| Formula | Symmetry | Case | Functional | Remark | Result |
|---|---|---|---|---|---|
| unsupported (111) nanosheet comprising 5 cationic layers of m-HfO₂ (P21/c) | - | HF uptake: 1 per 49 Å² per face | one-shot HSE06 on r2SCAN+rVV10 orbitals and geometries | not checked against measurements | γ_surf (mean of both faces, relative to the crystal and free HF at 0 K) 0.7 J/m2; E_rel w.r.t. monoclinic P21/c bulk and HF(g) at 0 K 197.5 meV per cation; reaction energy per HF taken up by the bare film (negative if exothermic) -2.122 eV |
| free-standing (110) slab of polar orthorhombic (Pca21) Hf₀.₅Zr₀.₅O₂ with 8 cation layers | - | polar axis c, Hf and Zr in alternate planes, with 1 × (3 O replaced by 2 N) on each face per 37 Å² cell | r2SCAN on r2SCAN+rVV10 geometries | not checked against measurements | γ_surf (mean of both faces, relative to the crystal and free NH3 and H2O at 0 K) 3.7 J/m2; relative energy (references: monoclinic P21/c bulk, free NH₃ and free H₂O, 0 K) 1113.2 meV per cation; energy of the parent bulk crystal relative to the bulk monoclinic (P21/c) phase 55.3 meV per cation; ΔE_rxn for the bare film reacting with NH₃ to release H₂O, per 3 O exchanged for 2 N (negative = exothermic) 4.505 eV; unsigned vacuum potential jump ΔV_vac between opposite faces 0.35 eV |
| a free-standing (001) film of 6 cation layers cut from θ (C2/m) Al2O3 | - | indexed on a 11.8 × 2.9 × 5.6 Å cell, 2×1 cell, with 2 H2O taken up on each face per 34 Å² cell | one-shot HSE06 on r2SCAN+rVV10 orbitals and geometries | the same calculation in r2SCAN+rVV10 missed its lab check | γ_surf (mean of both faces, relative to the crystal and free H2O at 0 K) -0.2 J/m2; reaction energy per H₂O taken up by the bare film (negative if exothermic) -2.713 eV |
| substrate-free ZrO₂ film 4 cation layers thick, cut parallel to the (110) plane of the tetragonal P42/nmc crystal | - | indices referred to a 3.6 × 3.6 × 5.2 Å cell, in-plane lattice parameters optimized, as-cut areas used, clean surfaces, symmetry-constrained | r2SCAN on r2SCAN+rVV10 geometries | not checked against measurements; keeps its phase only while its symmetry is held | γ_surf (mean of both faces) 2.0 J/m2; excess energy over the monoclinic bulk crystal (space group P21/c) 921.0 meV per cation; unsigned vacuum potential jump ΔV_vac between opposite faces 0.00 eV |
| free-standing wurtzite (P6_3mc) AlN(0001) slab with 6 cation layers | - | 2×2 surface unit cell, area 33 Å², 3 Cl⁻ added to the positively charged face and an equal number of H⁺ to the negatively charged face | one-shot HSE06 on r2SCAN+rVV10 orbitals and geometries | not checked against measurements | γ_surf (mean of both faces, relative to the crystal and free HCl at 0 K) 0.1 J/m2; energy relative to bulk wurtzite (P63mc) and isolated HCl at 0 K 17.2 meV per cation |
| (101) ZrAl₃ surface | I4/mmm | outer planes as cut: Al/Al/Zr/Al at depths of 0.0/0.5/1.0/1.5 Å, axes: 4.0 × 4.0 × 17.3 Å | optB88-vdW//rev-vdW-DF2 | not checked against measurements | γ_surf (at mid-range chemical potentials) 1.6 J/m2 |
| Rh2Si | Pnma | (100) surface, outer planes as cut: Rh/Rh/Si/Si at depths of 0.0/0.7/1.1/1.4 Å, axes: 5.5 × 3.9 × 7.4 Å | RPBE//rev-vdW-DF2 | not checked against measurements | γ_surf 1.9 J/m2 |